First-principles data

LDA predicts that AuIn3Ag12 (Im-3m, #229) has a density of states within about 0.4 eV of the Fermi level of 0.283 states/eV per atom.
r²SCAN gives Sn3PdP4 (Amm2, #38) a density of states within about 0.4 eV of the Fermi level of 0.266 states/eV per atom and an energy relative to the I-42m order of 49.68 meV/atom.
r²SCAN gives MnHf6AsP (P-6, #174) (treated as non-magnetic) a density of states within about 0.4 eV of the Fermi level of 0.773 states/eV per atom.
HSE06 predicts that V8CrMo3 (C2/m) (+0.5% biaxial strain in the (100) plane) has a density of states within about 0.4 eV of the Fermi level of 0.848 states/eV per atom, an energy relative to the unstrained cell of 0.717 meV/atom and a mean in-plane stress, positive in tension of 1.644 GPa.
vdW-DF-cx gives NiCo2Ru3WTi (I2_12_12_1, #24) a density of states within about 0.4 eV of the Fermi level of 1.011 states/eV per atom.
r²SCAN gives CrPt (P4/mmm) (-3% uniaxial strain along [001]) a density of states within about 0.4 eV of the Fermi level of 1.156 states/eV per atom, a largest spin moment on one atom of 3.140 μB, an energy relative to the unstrained cell of 9.016 meV/atom and a uniaxial stress, positive in tension of -5.970 GPa. In experiments on unstrained CrPt (CuAuI type, P4/mmm), the ordered moment is 2.24 μB (for Cr, 300 K, atomically ordered).
HSE12s predicts that GaNiCoTa (P4/nmm, #129) has a density of states within about 0.4 eV of the Fermi level of 0.282 states/eV per atom, a spin polarisation near the Fermi level of -21.51 % and a largest spin moment on one atom of 1.816 μB.
r²SCAN gives ordered Zr0.5Ti2.5N4 (Cmmm, #65) a density of states within about 0.4 eV of the Fermi level of 0.300 states/eV per atom.
HSE06 predicts that Fe10CoPd (C2/m) (-1% uniaxial strain along [010]) has a density of states within about 0.4 eV of the Fermi level of 0.362 states/eV per atom, a spin polarisation near the Fermi level of -43.39 % and a largest spin moment on one atom of 3.179 μB.
HSE06 gives Sc2IrNi2Pt (P-1) a density of states within about 0.4 eV of the Fermi level of 0.618 states/eV per atom.
r²SCAN+rVV10 gives Ti3GeN2 (P6_3/mmc, #194) a density of states within about 0.4 eV of the Fermi level of 0.437 states/eV per atom.
HSE03 predicts that GaCu8Ca4GeAs6 (I-42m, #121) (remark: doubtful) has a density of states within about 0.4 eV of the Fermi level of 0.260 states/eV per atom.
HSE06 predicts that Co6TiGe6 (P6/mmm, #191) (uniaxially strained by -2.25% along [0001]) has a density of states within about 0.4 eV of the Fermi level of 0.231 states/eV per atom.
r²SCAN predicts that ordered Hf0.75Ti0.25Fe2 (R3m, #160) (+1.5% (10-10) biaxial strain) (remark: doubtful) has a density of states within about 0.4 eV of the Fermi level of 0.505 states/eV per atom, a spin polarisation near the Fermi level of -4.73 %, a largest spin moment on one atom of 2.553 μB, an energy relative to the unstrained cell of 6.093 meV/atom and a mean in-plane stress, positive in tension of 4.472 GPa.
WC predicts that In2Au5 (Cccm, #66) has a density of states within about 0.4 eV of the Fermi level of 0.312 states/eV per atom.
r²SCAN predicts that IrLa2O5 (I4/m, #87) (+0.8% (100) biaxial strain) has a density of states within about 0.4 eV of the Fermi level of 0.615 states/eV per atom, an energy relative to the unstrained cell of 1.341 meV/atom and a mean in-plane stress, positive in tension of 1.851 GPa.
HSE06 gives BaIn2 (Imma) a density of states within about 0.4 eV of the Fermi level of 0.218 states/eV per atom, a shear modulus (Hill average) of 26.03 GPa, a Young's modulus (Hill average) of 62.13 GPa, a Poisson's ratio (Hill average) of 0.193, a longitudinal speed of sound in a polycrystal of 3.314 km/s and a transverse speed of sound in a polycrystal of 2.043 km/s.
TM predicts that In5BN5P (Cm) has a density of states within about 0.4 eV of the Fermi level of 0.041 states/eV per atom.
LDA gives GaAlFe2Cr4 (Pmmn, #59) (under biaxial strain of -3% in the (010) plane, other dimensions fixed) a density of states within about 0.4 eV of the Fermi level of 0.767 states/eV per atom.
PBEsol predicts that ZnLiAg8La10 (I4/mmm, #139) has a density of states within about 0.4 eV of the Fermi level of 1.098 states/eV per atom.
PBEsol gives Ni5Li (R32, #155) (treated as non-magnetic) a density of states within about 0.4 eV of the Fermi level of 1.960 states/eV per atom and an energy relative to the ferromagnetic start of 34.03 meV per Ni atom.
r²SCAN gives RuCu3Al8 (C222) (+3.6% biaxial strain in the (010) plane) a density of states within about 0.4 eV of the Fermi level of 0.373 states/eV per atom and a mean in-plane stress, positive in tension of 4.658 GPa.
PBEsol gives Ni2Nb (P6_3/mmc, #194) a density of states within about 0.4 eV of the Fermi level of 1.333 states/eV per atom.
TASK predicts that C18H8N4Se2 (C2/m, #12) (pressure: 1 GPa) has a density of states within about 0.4 eV of the Fermi level of 0.123 states/eV per atom.